With DFT-PBEsol, we obtain for an isolated sheet of SnSSe (with the lattice vectors of PtSSe) an average nearest-neighbor distance of 2.595 angstrom, a vertical distance between the top and bottom atoms of 3.132 angstrom and an avg. NN distance at the Sn site (6 neighbors) of 2.610 angstrom.
Calculations on Pb3SnTi2O9 (space group Cm) (+0.5% uniaxial strain along [010]) with r2SCAN+SOC (remark: doubtful) yield an effective mass of electrons of 1.49 m_0.
With DFT-PBEsol, we obtain for Mn2Co2N (space group Cmmm) a formation enthalpy of -0.2 eV per atom.
With DFT (LDA), we obtain for 4H-carborundum (space group P63mc) (ε_biax = +1% in the (0001) plane) a calculated VBM–CBM gap of 2.2 eV. In the lab, unstrained SiC (4H, P63mc) shows a band gap of 3.2 eV (indirect).
Calculations on AlCu (space group P4/mmm) with DFT-PBEsol yield a lowest Γ-point phonon frequency excluding acoustic modes (imaginary reported as negative) of 237.3 cm^-1.
Calculations on ordered PbZr0.5Ti0.5O3 (space group Pmm2) (ε_biax = +1.2% in the (010) plane) with PET-MAD-S 1.6 (machine-learned potential) yield a V/N of 14 Å3/atom.
Calculations on ordered In0.75Al0.25Sb0.5As0.5 (space group C2) with DFT-r2SCAN yield a density ρ of 5.273 g/cm³, an average nearest-neighbor distance of 2.596 angstrom, a lattice parameter a of 13.84 angstrom, a cell length b of 6.235 angstrom, a length of lattice vector c of 6.227 angstrom and a conventional-cell β of 116.3 °.
With revPBE+D3(BJ), we obtain for ordered ZnSn0.5Ge0.5O3 (space group R3) (ε_biax = -3% in the (10-10) plane) a calculated VBM–CBM gap of 1.6 eV.
With HSE06@PBE, we obtain for ordered SrBiO2Br0.5Cl0.5 (space group Amm2) (ε_biax = -2.25% in the (001) plane) a calculated VBM–CBM gap of 4.4 eV.
With DFT (LDA), we obtain for NbW (space group Cmmm) (remark: without LO-TO splitting) a maximum zone-center phonon frequency (no LO-TO splitting) of 243 cm^-1.
With DFT-PBE, we obtain for ScHf3Al12 (space group P4mm) (under uniaxial strain of -3% in the [001] direction, other dimensions fixed) a DOS within ~0.4 eV of EF of 0.301 states/eV per atom, an energy relative to the unstrained structure of 9.848 meV atom⁻¹ and a longitudinal stress in uniaxial tension (+) or compression (−) of -6.370 GPa.
Calculations on 2H-molybdenum(IV) telluride (space group P63/mmc) (ε_[1-100] = +3.6%, uniaxial) with vdW-DF-cx yield an effective mass of electrons of 0.57 m_0.